Simulation summary

HSEsol gives the (0001) surface of Cd$_{2}$SrAs$_{2}$ (space group P$\bar{3}$m1) (7.3 Å thin film) an electron affinity (EA) of 3.55 eV.
MS2 predicts that the (0001) surface of alpha-quartz germanium oxide (9.4 Å thin film) has an electron affinity (EA) of 4.86 eV.
PBE predicts that a neutral interstitial H atom in IrTiO$_{4}$ (space group Cmmm) (calculated in a cell of 24 atoms) has a density of states within about 0.4 eV of the Fermi energy of 0.320 states/eV per atom.
LDA predicts that the (0001) surface of rhombohedral indium sesquioxide (9.7 Å thin film) has an E$_{surf}$ of 1.45 J/m^2.
PET-OMat-S (machine-learned potential) gives AlScYN$_{3}$ (space group C2/m) a volume per atom of 11.6 Å³/atom.
PBEsol gives the (0 0 1) surface of Mo$_{2}$W (space group I4/mmm) (4.7 Å thin film) a calculated band gap E$_{g}$ of 0.00 eV.
PET-MAD-S 1.6 (machine-learned potential) gives the (0 1 0) surface of GeSi$_{3}$C$_{3}$Sn (space group Cm) (10.3 Å thin film) an E$_{surf}$ of 1.94 J/m^2.
LAK gives the (11$\bar{2}$0) surface of Al$_{2}$NP (space group P3m1) (3.5 Å thin film) (remark: doubtful: it includes the strain energy of another functional's geometry) an E$_{surf}$ of 0.37 J/m^2.